DFT results

crystal, symmetry, theory, result
Cr3(PO4)2, "P21/c, monoclinic", r²SCAN+U, r2SCAN+U BTE phonon MFP at 50% thermal conductivity accumulation at 300 K 30.4 nm; relative weight of four-phonon processes in the scattering of heat-conducting phonons at 300 K (r2SCAN+U Boltzmann transport) 11.7 %
vanadium tungsten oxide (VWO4), "C2/m, monoclinic", r²SCAN+U, r2SCAN+U BTE phonon MFP at 50% thermal conductivity accumulation at 300 K 40.8 nm; relative weight of four-phonon processes in the scattering of heat-conducting phonons at 300 K (r2SCAN+U Boltzmann transport) 11.7 %
zinc nickel oxide (ZnNi4O5), "C2/m, monoclinic", r²SCAN+U, r2SCAN+U BTE phonon MFP at 50% thermal conductivity accumulation at 300 K 117.4 nm; relative weight of four-phonon processes in the scattering of heat-conducting phonons at 300 K (r2SCAN+U Boltzmann transport) 8.2 %; relative increase in r²SCAN+U κph at T = 300 K with isotope scattering switched off 2.3 %
titanium vanadium oxide (Ti2V4O9), "P-3c1, trigonal", r²SCAN+U, r2SCAN+U BTE phonon MFP at 50% thermal conductivity accumulation at 300 K 69.7 nm; relative weight of four-phonon processes in the scattering of heat-conducting phonons at 300 K (r2SCAN+U Boltzmann transport) 3.0 %
Cu5O2(AsO4)2, P-1, r²SCAN+U, r2SCAN+U BTE phonon MFP at 50% thermal conductivity accumulation at 300 K 23.5 nm; relative weight of four-phonon processes in the scattering of heat-conducting phonons at 300 K (r2SCAN+U Boltzmann transport) 23.0 %
MgMn2Rh2O8, Imm2, r²SCAN+U, r2SCAN+U BTE phonon MFP at 50% thermal conductivity accumulation at 300 K 163.6 nm; relative weight of four-phonon processes in the scattering of heat-conducting phonons at 300 K (r2SCAN+U Boltzmann transport) 2.3 %
MnCr2O4, Fd-3m, r²SCAN+U, r2SCAN+U BTE phonon MFP at 50% thermal conductivity accumulation at 300 K 163.0 nm; relative weight of four-phonon processes in the scattering of heat-conducting phonons at 300 K (r2SCAN+U Boltzmann transport) 3.5 %
VO, Pmmn, r²SCAN+U, r2SCAN+U BTE phonon MFP at 50% thermal conductivity accumulation at 300 K 76.1 nm; relative weight of four-phonon processes in the scattering of heat-conducting phonons at 300 K (r2SCAN+U Boltzmann transport) 6.2 %; relative increase in r²SCAN+U κph at T = 300 K with isotope scattering switched off 0.07 %
potassium sodium manganese oxide (KNaMnO2), "Cccm, orthorhombic", r²SCAN+U, r2SCAN+U BTE phonon MFP at 50% thermal conductivity accumulation at 300 K 4.8 nm; relative weight of four-phonon processes in the scattering of heat-conducting phonons at 300 K (r2SCAN+U Boltzmann transport) 21.6 %
iron vanadium molybdenum oxide (FeVMoO7), "P-1, triclinic", r²SCAN+U, r2SCAN+U BTE phonon MFP at 50% thermal conductivity accumulation at 300 K 1.8 nm; relative weight of four-phonon processes in the scattering of heat-conducting phonons at 300 K (r2SCAN+U Boltzmann transport) 35.2 %
K2Cu3Ge5O14, "P-1, triclinic", r²SCAN+U, r2SCAN+U BTE phonon MFP at 50% thermal conductivity accumulation at 300 K 18.7 nm; relative weight of four-phonon processes in the scattering of heat-conducting phonons at 300 K (r2SCAN+U Boltzmann transport) 18.5 %
barium strontium copper oxide (BaSrCu2O4), "P4/mmm, tetragonal", r²SCAN+U, "r2SCAN+U BTE phonon MFP at 50% thermal conductivity accumulation at 300 K 15.2 nm; relative weight of four-phonon processes in the scattering of heat-conducting phonons at 300 K (r2SCAN+U Boltzmann transport) 6.5 %; fraction of bulk lattice thermal conductivity retained at a grain size of 50 nm (300 K, r2SCAN+U) 61.4 %"
Tl2Cu3(SeO3)6, "P-1, triclinic", r²SCAN+U, r2SCAN+U BTE phonon MFP at 50% thermal conductivity accumulation at 300 K 18.6 nm; relative weight of four-phonon processes in the scattering of heat-conducting phonons at 300 K (r2SCAN+U Boltzmann transport) 13.2 %
magnesium nickel tantalum oxide (Mg2Ni2Ta2O9), "P-3c1, trigonal", r²SCAN+U, "r2SCAN+U BTE phonon MFP at 50% thermal conductivity accumulation at 300 K 85.7 nm; relative weight of four-phonon processes in the scattering of heat-conducting phonons at 300 K (r2SCAN+U Boltzmann transport) 4.0 %; fraction of bulk lattice thermal conductivity retained at a grain size of 50 nm (300 K, r2SCAN+U) 43.2 %"
CaNb4VO12, P1, r²SCAN+U, r2SCAN+U BTE phonon MFP at 50% thermal conductivity accumulation at 300 K 29.2 nm; relative weight of four-phonon processes in the scattering of heat-conducting phonons at 300 K (r2SCAN+U Boltzmann transport) 7.4 %
copper molybdenum oxide (Cu2MoO5), "C2/m, monoclinic", r²SCAN+U, r2SCAN+U BTE phonon MFP at 50% thermal conductivity accumulation at 300 K 10.1 nm; relative weight of four-phonon processes in the scattering of heat-conducting phonons at 300 K (r2SCAN+U Boltzmann transport) 26.0 %